Calculated properties

| Formula | Symmetry | System | Functional | Exfoliation energy in HSE06 without a dispersion term [meV/Å²] |
|---|---|---|---|---|
| P2S3 | P21/c, no. 14 | scheme: MBD, parts: layers | HSE06 without dispersion (on r²SCAN+rVV10's structures) | -2.7 |
| As2Te2S | R-3m, no. 166 | scheme: MBD, parts: layers | HSE06 without dispersion (on r²SCAN+D4's structures) | 0.9 |